DFT results

the (11-20) ordered Ga0.8Al0.2P surface (space group R3m, no. 160) (film thickness 7.7 Å) was studied in HSE03, where its VBM depth below vacuum equals 5.82 eV.